{"compound": "a free-standing (112) film of 8 cation layers cut from tetragonal (P42/nmc) ZrO2", "system": "indexed on a 3.6 × 3.6 × 5.2 Å cell, with 1 × (O replaced by NH) on each face per 37 Å² cell", "method": "r2SCAN+rVV10", "remark": "not checked against measurements; the bare film is only metastable", "energy change from the bare film (per O replaced by NH, taking up NH3 and giving off H2O, negative if favorable) [eV]": 0.916}
{"compound": "freestanding (011)-oriented Hf₀.₅Zr₀.₅O₂ thin film 8 cation layers thick, cut from the ferroelectric orthorhombic Pca2_1 phase", "system": "polar axis c, Hf and Zr in alternate planes, with 1 × (O replaced by N on the positive face and O replaced by F on the negative face) per 37 Å² cell", "method": "LDA on r2SCAN+rVV10 geometries", "remark": "not checked against measurements; the bare film is only metastable", "energy change from the bare film (per pair of charges put on the faces, taking up HF and NH3 and giving off H2O, negative if favorable) [eV]": 0.059}
{"compound": "freestanding (011)-oriented HfO₂ thin film 8 cation layers thick, cut from the ferroelectric orthorhombic Pca2_1 phase", "system": "polar c axis, 3 NH substituting for O per face in a 37 Å² surface cell", "method": "r2SCAN on r2SCAN+rVV10 geometries", "remark": "not checked against measurements; includes the effect of the field from its faces' net charge; the bare film is only metastable; it may have no barrier to the lower form; only metastable", "energy change from the bare film (per O replaced by NH, taking up NH3 and giving off H2O, negative if favorable) [eV]": 0.989}